Calculated properties

When a (310)-oriented Ba3SrTi4O12 surface (I4mm) is calculated with G0W0 from r2SCAN, with the vacuum from r2SCAN (remark: a learned potential puts a cut that couldn't be used 0.13 J/m² lower), the E_vac − E_CBM (G_0W_0) is 2.95 eV and the IP (G0W0, most stable surface) is 6.50 eV. We ran HSE06 on SrSnN2 (R-3m) and found that its calculated energy band gap is 2.22 eV. When a (001)-oriented Li7Hf14N18 surface (C2/m) (sites: 1) is calculated with RPA, on RPBE's structures, the E_ads^RPA(CO) is -0.21 eV. We ran r²SCAN on CaPt4P6 (R-3) (elements: metals) and found that its E_form of the lowest-energy stoichiometric antisite pair is 6.03 eV. We ran r²SCAN on TlIn(BO3)2 (R-3) and found that its incompressibility is 157 GPa. We ran r²SCAN on Ba2Sr4La3W6N18 (Immm) and found that its ρ_calc is 7.98 g cm⁻³, its decomposition energy ΔE_d (compound minus competing phases) is 5 meV/atom, its E_coh is 5.94 eV per atom and its DOS(E_F) is 0.10 per eV per atom. We ran r²SCAN on Ca7Ge9O24 (P1) and found that its heat of formation is -2.39 eV per atom. When a (0001)-oriented TiSi2N4 surface (P-3m1) is calculated with r2SCAN+rVV10, the valence band maximum below the vacuum level is 6.22 eV. When a (21-31)-oriented Sr3LaAl8Th4O24 surface (R32) is calculated with r2SCAN+U, the surface energy σ is 1.33 J/m2. We ran r²SCAN on indium orthoarsenate (Cmcm) and found that its magnetization M is 0.00 μ_B/atom. When P2S7 (P-1) is calculated with r2SCAN+D4, the incompressibility is 12 GPa. We ran r²SCAN on a (11-21)-oriented Ti2Co3Si surface (P63/mmc) and found that its surface energy σ is 2.62 J/m2. When K6Tl3Hg10VS20 (C2) is calculated with r²SCAN, the heat of formation is -0.60 eV per atom. When the (100) surface of BiPtTe (Pca21) (slab: large) is calculated with the study of adsorption in BEEF-vdW (on RPBE's structures), the Bayesian error estimate σ for the adsorption energy of hydrogen (BEEF-vdW) is 0.07 eV, the BEEF-vdW ensemble spread in ΔE_ads(CO) is 0.13 eV and the BEEF-vdW error estimate for the adsorption energy of H relative to that of CO is 0.09 eV. When a (10-13)-oriented thallous telluride surface (P-3m1) is calculated with r2SCAN+rVV10, the surface energy σ is 0.33 J/m2. We ran r²SCAN on a (0001)-oriented Co18Ni14IrCu11 surface (R-3m) and found that its ΔE_ads of undissociated CH4 at the r²SCAN level is -0.09 eV. When W4CoIr3 (Pmm2) is calculated with r²SCAN, the V/N is 14.5 Å3/atom. We ran an optimally tuned hybrid (PBE-based, with a spin-orbit correction) on silicon(IV) selenide (P21/c) and found that its calculated E_g^dir − E_g (optimally tuned hybrid) is 0.00 eV. We ran HSE06 on Hg2Zn5Al2Se6S4 (P-4m2) and found that its calculated energy band gap is 1.50 eV. When SrLu2Ga2OS6 (P312) is calculated with DD-RSH-CAM with spin-orbit coupling, the calculated energy band gap is 3.73 eV. When the (20-1) surface of ScTiNiSi2 (C2/m) (no spin) is calculated with r²SCAN, the surface energy σ is 1.59 J/m2. When Nb3SiSe6 (Pnma) is calculated with r2SCAN+rVV10, the magnetization M is 0.00 μ_B/atom. When W2Ru3Os3 (P-3m1) is calculated with PBEsol, the incompressibility is 371 GPa. When Pt2In3Pb (Pn-3m) is calculated with PBEsol, the incompressibility is 93 GPa. When RhTaO4 (P2/c) is calculated with HSE06, the calculated energy band gap is 2.70 eV. We ran r2SCAN+rVV10 on a (201)-oriented aurous iodide surface (Cmcm) (remark: perhaps lowered by a distortion) and found that its surface energy σ is 0.12 J/m2. We ran HSE06 with spin-orbit coupling on Cu2B2SeS3 (C2) and found that its difference between the direct and fundamental band gaps (HSE06+SOC) is 0.00 eV and its HSE06 band gap reduction due to spin-orbit coupling is 0.01 eV. We ran r²SCAN on helium in an interstitial position in Ni2GaGe2 (P-3m1) and found that its total magnetic moment of the cell with one extra He atom relative to the pristine cell is 0.00 Bohr magnetons. We ran DD-r2SCANH with spin-orbit coupling on Na4Mg3ZnH12 (P-1) and found that its calculated energy band gap is 4.40 eV. When the (100) surface of TbScFe2Si4 (P21/m) (no spin) is calculated with r²SCAN, the surface energy σ is 1.40 J/m2. We ran r²SCAN on LuAu3O6 (P-3m1) and found that its calculated direct band gap is 1.97 eV. When Ti3VO6 (Pc) is calculated with r²SCAN, the heat of formation is -3.07 eV per atom.